First-principles data

the bands' velocities (r²SCAN, with PBEsol's spin-orbit correction) gives rock-salt TaC a plasma energy in r2SCAN, with any correction for spin-orbit coupling of 8.40 eV. the bands' velocities (r²SCAN, with PBEsol's spin-orbit correction) predicts that TlZr3N2 (P6_3/mmc) has a plasma energy in r2SCAN, with any correction for spin-orbit coupling of 2.83 eV. the bands' velocities (r²SCAN, with PBEsol's spin-orbit correction) predicts that Hf2NbC3 (P-3m1) has a plasma energy in r2SCAN, with any correction for spin-orbit coupling of 4.78 eV. the bands' velocities (r²SCAN, with PBEsol's spin-orbit correction) predicts that ScTaC2 (R-3m) has a plasma energy in r2SCAN, with any correction for spin-orbit coupling of 3.55 eV. the bands' velocities (r²SCAN, with PBEsol's spin-orbit correction) gives AuInAl (F-43m) (spin-orbit: if heavy) a plasma energy in r2SCAN, with any correction for spin-orbit coupling of 7.28 eV. the bands' velocities (r²SCAN, with PBEsol's spin-orbit correction) gives TaVW (Imma) a plasma energy in r2SCAN, with any correction for spin-orbit coupling of 4.21 eV. the bands' velocities (r²SCAN, with PBEsol's spin-orbit correction) gives Sc4TaRu5 (R-3m) (spin-orbit: if heavy) a plasma energy in r2SCAN, with any correction for spin-orbit coupling of 5.58 eV. the bands' velocities (r²SCAN, with PBEsol's spin-orbit correction) predicts that Ta2Se (P4/nmm) has a plasma energy in r2SCAN, with any correction for spin-orbit coupling of 2.14 eV. the bands' velocities (r²SCAN, with PBEsol's spin-orbit correction) gives Pd4SnSb3 (Imm2) a plasma energy in r2SCAN, with any correction for spin-orbit coupling of 5.71 eV. the bands' velocities (r²SCAN, with PBEsol's spin-orbit correction) predicts that Lu3S4 (I4/mmm) has a plasma energy in r2SCAN, with any correction for spin-orbit coupling of 3.97 eV. the bands' velocities (r²SCAN, with PBEsol's spin-orbit correction) predicts that ThMg16Al12 (I-43m) has a plasma energy in r2SCAN, with any correction for spin-orbit coupling of 3.87 eV.